Calculated properties

Compound  System  Functional  Remark  Infrared intensity (per cell, summed over both in-plane directions) [km/mol]
H-terminated Si(110) (apart from the reaction site)  band of the Si-H stretch of SiH3 bonded to Si (the higher in wavenumber of 2 such; one mode per cell) at the reacting site after the step SiH3CH3(g) → SiH3* + CH3* (at two bonded surface atoms (bare Si and bare Si)), cell area 1.3 nm²  DFT-PBEsol  not checked against measurements; the product may have lower forms; rough, from few k-points  150